Calculated properties

Calculations on monolayer BiITe stacked on monolayer In2Se3-up with r2SCAN+rVV10 with HSE06 band edges yield a band offset CBM(BiITe) − CBM(In2Se3-up) of 0.653 eV.
With HSE06+SOC, we obtain for InP/Al0.4375In0.5625As on InP(001) a band offset CBM(In0.5625Al0.4375As) − CBM(InP) of 0.140 eV, a band offset VBM(InP) − VBM(In0.5625Al0.4375As) of -0.231 eV, a calculated band gap E_g of InP of 1.38 eV and a calculated band gap E_g of Al0.4375In0.5625As of 1.29 eV.
Calculations on Ti3InC2 MAX phase with r²SCAN yield a formation energy from the elements of -0.9 eV/atom.
With HSE06+SOC, we obtain for AlAs0.4375Sb0.5625/In0.75Al0.25As on AlAs0.4375Sb0.5625(001) a band offset CBM(In0.75Al0.25As) − CBM(AlAs0.4375Sb0.5625) of -0.768 eV, a band offset VBM(AlAs0.4375Sb0.5625) − VBM(In0.75Al0.25As) of 0.115 eV, a calculated band gap E_g of AlAs0.4375Sb0.5625 of 1.52 eV and a calculated band gap E_g of In0.75Al0.25As of 0.862 eV.
Calculations on a cubic TbHg(111) contact to rhombohedral Sr3P2O8(0001) with r2SCAN+rVV10 with HSE06 band edges (remark: this method failed a lab check: a barrier's change between two metals on one substrate; 4f levels left out) yield an electron Schottky barrier of 1.82 eV and a hole Schottky barrier of 5.71 eV.
Calculations on a hexagonal Tl(10-11) contact to hexagonal SrAs(10-10) with r2SCAN+rVV10 with HSE06 band edges (remark: this method failed a lab check: a barrier's change between two metals on one substrate) yield an electron Schottky barrier of -0.0416 eV and a hole Schottky barrier of 0.613 eV.
Calculations on a trigonal Ag2F(10-10) contact to tetragonal Ca4P2O(001) with r2SCAN+rVV10 with HSE06 band edges (remark: this method failed a lab check: a barrier's change between two metals on one substrate) yield an electron Schottky barrier of 1.99 eV and a hole Schottky barrier of 0.0420 eV.
Calculations on Mo0.25W0.75Se2 on SnSe with r2SCAN+rVV10 yield an interface binding energy of 20.1 meV/Å², a vertical distance between the layers of 3.40 angstrom and an interlayer dipole step of -0.0211 eV.
With r2SCAN+rVV10, we obtain for cubic ZrRh3(110) on a tetragonal CuInS2(110) substrate (remark: this method failed a lab check: work of separation) an interface separation energy of 2.59 J/m².
With r2SCAN with HSE06 band edges, we obtain for a PdIn contact on InP(110) (remark: this method failed a lab check: a barrier's change between two contacts on one III–V crystal; this method failed a lab check: a barrier's change between two nitrides or other such compounds on Si or Ge) an electron Schottky barrier of 0.419 eV and a hole Schottky barrier of 0.917 eV.
Calculations on monoclinic XeF4(10-2) on an orthorhombic LaScO3(001) substrate, coincidence cell 2 with r2SCAN+rVV10 yield an interface separation energy of 2.04 J/m², a shortest interatomic distance across the interface of 1.95 angstrom and a dipole potential step across the interface of 2.23 eV.
Calculations on a film of Ni(111) on calcite-structured CaCO3(10−14) with r2SCAN+rVV10 (remark: this method failed a lab check: a work of adhesion's change between two substrates) yield a work of interfacial separation per unit area of 0.770 J/m², a work of adhesion (capped at twice the metal surface energy) of 0.774 J/m² and a contact angle of 133 degrees.